[r²SCAN+rVV10] 2×2-reconstructed GaN(0001) surface with N adatoms and H coverage, reaction SiH2Cl2(g) + H* → SiH2Cl* + HCl(g) (exchange with a surface group; the molecule's Cl atom bonds to the surface group's H atom, and the rest of the molecule stays on the surface) at a surface N adatom, cell cross-section 1.05 nm² parallel to the surface: zero-point energy correction to the adsorption energy before reaction = 0.01 eV, zero-point energy correction to the reaction energy from the separated reactants to the separated products = -0.12 eV
[r²SCAN+rVV10] (100) LiF surface, ligand transfer F* + HBr → Br* + HF, which hands Br to a top Li atom (originally bonded to 5 F), simulation cell with a 1.18 nm² cross-section parallel to the surface: zero-point correction to the adsorption energy before reaction = 0.04 eV, zero-point energy correction to the reaction energy, from separated reactants to separated products = 0.05 eV
[r²SCAN+rVV10] low-cristobalite SiO₂(101) carrying 4.9 single (Q³) SiOH groups per 100 Å², reaction O-Ta(NtBu)(NMe2)2* + H2O → O-Ta(NtBu)(NMe2)(OH)* + HNMe2 (co-reactant's ligand exchange; following O-H* + Ta(NtBu)(NMe2)3 → O-Ta(NtBu)(NMe2)2* + HNMe2; the grafted Ta is bonded to one O of the surface), calculated in a cell of 1.63 square nanometers: zero-point energy correction to the adsorption energy before reaction = 0.12 eV, zero-point energy correction to the reaction energy (separated reactants to separated products) = 0.09 eV
[r²SCAN+rVV10] β-Si3N4(0001) with 6.0 NH2 and 6.0 NH per nm², reaction N-SiH2(NHtBu)* + NH2 → N-SiH2(NH2)* + NHtBu (ligand's substitution by a radical; following N-H* + SiH2(NHtBu)2 → N-SiH2(NHtBu)* + tBuNH2; the grafted Si is bonded to one NH of the surface), 1.50 nm² cell (remark: the surface has already gained unpaired spins): zero-point energy correction to the adsorption energy before reaction = 0.11 eV
[r²SCAN+rVV10] Si(100)-(2×1), with one Cl on each dimer atom, etch step (*Si)2(*SiCl)SiCl + Cl(g) → (*Si)(*SiCl)SiCl2 + *Si (Cl• breaking the Si-Si back bond; doped with P; P in place of a subsurface Si, two bonds from the site), 1.18 nm² cell (remark: the radical is already chemically bound; without the halogen atom's spin-orbit coupling): zero-point correction to the adsorption energy before reaction = 0.02 eV